Task: estimate the HSE result for the (101) surface of C2H3CuN4S (space group P21/c) (H (out of NH) termination above H (out of NH), C (out of CHS), HS (out of CHS), N (out of NH), CuCN, N, N (out of NH) and NH, from the bulk band edges).
Answer: electron affinity χ 1.64 eV

Task: estimate the r2SCAN with HSE06 band edges result for the point defect Va_O in double perovskite Ba2ScSbO6 (under the most favorable growth conditions for the defect) (remark: further charges may be stable).
Answer: energy of defect formation with the Fermi level at the gap centre 1.29 eV

Task: estimate the HSE result for Nb_Hf–S_O in monoclinic hafnium oxide (space group P21/c) (remark: Nb_Hf–S_O(+7) may not be converged; a level of Nb_Hf–S_O may be missing).
Answer: M_tot (q = +7) 0 Bohr magnetons

Task: estimate the r²SCAN result for the (110) surface of PtCu4 (space group I4/m) (Cu termination above Cu and Pt).
Answer: surface energy σ 1.78 J/m²

Q: What does r2SCAN+rVV10 with HSE06 band edges give for the point defect P_Si in stannite Cu2HgSiTe4 (space group I-42m) (under the most favorable growth conditions for the defect)?
A: The formation energy E_f of the defect with charge +1 for a Fermi level at the top of the valence band is 1.04 eV, the formation energy E_f of the defect with charge 0 for a Fermi level at the top of the valence band is 1.62 eV and the formation energy E_f of the defect with charge -1 for a Fermi level at the top of the valence band is 2.53 eV.

Task: estimate the HSE result for Al on Zn's site next to Cl on S's site in zinc-blende ZnS (space group F-43m) (remark: Al_Zn–Cl_S(+2) is lower with its parts further apart).
Answer: complex binding energy (Fermi level at the valence band maximum, > 0 is attractive) -0.68 eV and complex binding energy (Fermi level in the middle of the gap, > 0 is attractive) -0.68 eV

Task: estimate the r²SCAN result for the (110) surface of B1 titanium carbide (TiC termination above TiC).
Answer: surface energy σ 3.90 J/m²
In experiments on TiC (Fm-3m), the mean surface energy is 1.19 J/m² (polycrystal).

Task: estimate the r²SCAN result for the (102) surface of MgGa2SiN4 (space group I-42m) (MgGa2SiN4 termination above MgGa2SiN4).
Answer: E − E_VBM of occupied surface states 0.70 eV, bulk CBM minus lowest unoccupied surface-state energy 0.44 eV and tensile surface stress τ averaged over in-plane directions -0.7 N/m

Q: What does HSE give for the point defect N_O in carlfriesite (CaTe3O8) (Wyckoff site 8f, x = 0.1, y = 0.09, z = 0.41)?
A: The (+2/+3) charge transition level above the VBM is 0.72 eV, the (+2/+3) charge transition level below the CBM is 2.98 eV, the (-1/0) charge transition level above the VBM is 1.24 eV and the (-1/0) charge transition level below the CBM is 2.46 eV.

Task: estimate the r2SCAN with HSE06 band edges result for the point defect Va_Al in aluminum tetraoxycarbide (space group Cmc21) (Wyckoff position 8b at (0.23, 0.34, 0.79)) (remark: further charges may be stable).
Answer: zero-phonon transition energy for hole capture by the q = 0 defect 2.64 eV, Franck–Condon relaxation energy on hole trapping by the 0 charge state 1.46 eV, average phonon energy for hole capture in charge state 0 79 meV, lower bound to the Huang-Rhys S factor for hole capture at a centre in charge state 0 18.5, classical energy barrier for hole capture by multiphonon emission at charge 0 0.24 eV and Eem (radiative h⁺ capture, initial charge 0) 1.18 eV

Q: What does r²SCAN give for the (10-11) surface of Ba3V2O3S4 (space group P63) (BaS termination above S, from the bulk band edges)?
A: The ionization energy is 4.18 eV.

Q: What does r2SCAN with HSE06 band edges give for the point defect N_O in strontium tellurate (space group Pbcn) (Wyckoff position 8d at (0.19, 0.46, 0.57))?
A: The (0/+1) charge transition level above the VBM is 0.18 eV, the (0/+1) charge transition level below the CBM is 4.14 eV, the (-1/0) charge transition level above the VBM is 2.29 eV and the (-1/0) charge transition level below the CBM is 2.03 eV.

Task: estimate the r²SCAN result for the (11-20) surface of Ba3Cr2S6 (space group R-3c) (ending in 2 Ba over 2 S, from the bulk band edges).
Answer: ionization energy 3.38 eV

Q: What does r²SCAN give for the (31-1) surface of Pb2(SO4)F2 (space group C2/c) (ending in PbO3F over S)?
A: The change in distance of the outermost F atoms from the slab midplane on relaxation is -0.17 Å and the change in distance of the outermost Pb atoms from the slab midplane on relaxation is -0.10 Å.

Task: estimate the r²SCAN result for Ca on Ga's site next to interstitial F in wurtzite GaN (space group P63mc) (remark: Ca_Ga–F_i(0) can rearrange into a lower defect; Ca_Ga–F_i can rearrange into a lower defect).
Answer: (-1/0) charge transition level above the VBM 0.38 eV

Q: What does r²SCAN give for the (100) surface of YSbF8 (space group P21/m) (ending in F over half a plane of F and Sb)?
A: The surface energy σ is 0.15 J/m².

Task: estimate the r2SCAN+rVV10 result for the (011) surface of HgC4N3H5Cl2 (space group P21/m) (H termination above NH2, HCl (out of HCl2) and C3N, from the bulk band edges).
Answer: ionization energy 5.89 eV

Q: What does r²SCAN give for the dilute point defect O_N in Zr4BN3 (space group Pm-3m) (remark: with a chemical potential of -3.56 eV for the replaced atom)?
A: The solution enthalpy referenced to the pure solute element is -5.30 eV.

Q: What does DD-RSH-CAM give for the point defect F_S in AsS2 (space group P21) (2a position with (x, y, z) = (0.32, 0.51, 0.44)) (remark: further charges may be stable)?
A: The (-1/+1) charge transition level above the VBM is 1.47 eV and the (-1/+1) charge transition level below the CBM is 0.81 eV.

Task: estimate the r2SCAN with HSE06 band edges result for Br on Se's site in BiRhSe (space group P213) (in the growth that favours it most) (remark: further charges may be stable).
Answer: energy of defect formation with the Fermi level at the gap centre 0.60 eV

Q: What does HSE give for boron diffusing interstitially in aluminum nitride (wurtzite, q=+3) (remark: this method missed its lab check)?
A: The energy barrier for diffusion within the (0 0 1) plane is 1.13 eV.

Task: estimate the r²SCAN result for the (100) surface of Ba2PtHfO6 (space group Fm-3m) (ending in Ba2O2 over PtHfO4, from the bulk band edges).
Answer: ionization energy 2.89 eV

Task: estimate the r²SCAN result for the (101) surface of MoBe12 (space group I4/mmm) (ending in half a plane of Be over Be and 4 Be).
Answer: work function 4.72 eV

Q: What does r2SCAN with HSE06 band edges give for the point defect Al_Mg in rock-salt magnesium selenide (under the most favorable growth conditions for the defect)?
A: The formation energy E_f of the defect with charge +1 for a Fermi level at the top of the valence band is -1.14 eV, the formation energy E_f of the defect with charge 0 for a Fermi level at the top of the valence band is 1.34 eV and the formation energy E_f of the defect with charge -1 for a Fermi level at the top of the valence band is 4.08 eV.